Simulation summary

We ran ωB97X-D3(BJ) on gaseous MgCp(OtBu)⁺ (doublet, cation of: (tert-butoxo)(cyclopentadienyl)magnesium) and found that its shortest centre–ligand Mg–C bond distance is 2.238 Å, its longest centre–ligand distance r_max(Mg–C) is 2.252 Å, its Mg–O distance is 1.959 Å and its ∠Cp–Mg–O is 172 °.